Computed values

hexagonal Co₄PdNi (P6̄m2, no. 187) by MACE-MPA-0 (machine-learned potential) → lowest optical phonon at the zone centre (negative if imaginary) 70.70 cm⁻¹
tetragonal Rb₂BaPtO₄ (I4̄m2, no. 119) by MACE-MPA-0 (machine-learned potential) → lowest optical phonon at the zone centre (negative if imaginary) -34.64 cm⁻¹
ThCr2Si2-type BaPd₂As₂ (I4/mmm, no. 139), at a pressure of 4.5 GPa by DFT (PBEsol) → lowest optical phonon at the zone centre (negative if imaginary) 10.21 cm⁻¹
trigonal NiPt₄Al₅ (P3m1, no. 156) by PET-OMat-S (machine-learned potential) → lowest optical phonon at the zone centre (negative if imaginary) 23.14 cm⁻¹
hexagonal ZrAgGa (P6̄2m, no. 189) by DFT (PBEsol) → lowest optical phonon at the zone centre (negative if imaginary) 71.63 cm⁻¹
monoclinic In₃Al₂Ga₂N₂As₅ (Cm, no. 8) by PET-OMat-S (machine-learned potential) → lowest optical phonon at the zone centre (negative if imaginary) 54.87 cm⁻¹
ZnSnN2 (R3m) by PET-MAD-S 1.6 (machine-learned potential) → lowest optical phonon at the zone centre (negative if imaginary) 97.14 cm⁻¹
orthorhombic NbMo₆ (Fmmm, no. 69) by DFT (PBEsol) → lowest optical phonon at the zone centre (negative if imaginary) 62.64 cm⁻¹
PdAu3Sb6 (P3m1) by MACE-MPA-0 (machine-learned potential) → lowest optical phonon at the zone centre (negative if imaginary) 12.41 cm⁻¹
CaAu5Pb2 (Immm) by DFT (PBEsol) → lowest optical phonon at the zone centre (negative if imaginary) 39.68 cm⁻¹
rhombohedral BeHgZn₂Se₄ (R3m, no. 160) by DFT (PBEsol) → lowest optical phonon at the zone centre (negative if imaginary) 23.87 cm⁻¹
tetragonal HfMn₂Sb₂ (I4/mmm, no. 139) by HSE06 hybrid DFT → lowest optical phonon at the zone centre (negative if imaginary) 60.96 cm⁻¹
tetragonal thallium monotelluride (I4/mcm, no. 140) by r2SCAN meta-GGA → lowest optical phonon at the zone centre (negative if imaginary) 15.28 cm⁻¹
Sr2ZrSnO6 (Pmm2) by SevenNet-l3i5 (machine-learned potential) → lowest optical phonon at the zone centre (negative if imaginary) 25.48 cm⁻¹
tetragonal Y₂AuPt₃ (P4mm, no. 99) by HSE06 hybrid DFT → lowest optical phonon at the zone centre (negative if imaginary) 33.88 cm⁻¹
hexagonal LaSH (P6̄m2, no. 187) by r2SCAN meta-GGA → lowest optical phonon at the zone centre (negative if imaginary) 202.2 cm⁻¹